Simulation summary

Task: estimate the transition-state theory on optB88-vdW//r2SCAN+rVV10 (no better than guessing on published processes) result for the initial uptake of MoO2Cl2 after the inhibitor butylphosphonic acid (100 Pa; a full layer wherever it stays) on bare Mo(110) versus methylated amorphous SiO₂ (a model of SiOCH), with 2.8 Si-CH₃ and 1.4 OH per nm² (precursor at 10 Pa) (remark: r2SCAN+rVV10 missed its lab check on sticking probabilities; first steps on ideal surfaces, not a film's selectivity; one patch of a glass that a learned potential made; the slab may have a lower form; this approach missed its lab check on selectivity; uptake on SiOCH is rough).
Answer: lg of the substrate-to-substrate uptake rate ratio, Mo(110) divided by SiOCH, T = 250 °C -26.4